Calculated properties

With HSE06+SOC, we obtain for Sb2 Se3 (space group Fdd2, #43) an undoped electrical conductivity over relaxation time at 300 K of 0.00075 ×10¹⁸ per Ω m s, an undoped electrical conductivity over relaxation time at 600 K of 0.10 ×10¹⁸ per Ω m s and an undoped electrical conductivity over relaxation time at 900 K of 0.77 ×10¹⁸ per Ω m s.

With r²SCAN+SOC, we obtain for Nb1 O2 (space group P21/c, #14) (remark: The undoped crystal's own electrons and holes change the coefficient by 10 μV/K or more up to 10¹⁹ per cm³ at 600 K and up to 10²⁰ at 900 K, and the second set's often at heavier doping and lower temperature too. Those values, of which some even have their sign reversed, hang on the gap, and on giving electrons and holes the same relaxation time. r2SCAN usually makes a gap too narrow. HSE06 gives these bands a gap of 1.16 eV) a smallest eigenvalue of the σ/τ tensor at zero doping and 300 K of 0.0012 ×10¹⁸ per Ω m s, a smallest eigenvalue of the σ/τ tensor at zero doping and 600 K of 0.17 ×10¹⁸ per Ω m s and a smallest eigenvalue of the σ/τ tensor at zero doping and 900 K of 1.2 ×10¹⁸ per Ω m s.